DFT results

Crystal & Space group & Functional & Remark & Mixing enthalpy with respect to Fm-3m ZnO and Fm-3m ZnS [meV atom⁻¹] \\
\hline
Zn2SO & P4/mmm & r2SCAN & doubtful: it includes the strain energy of another functional's geometry & 242.1 \\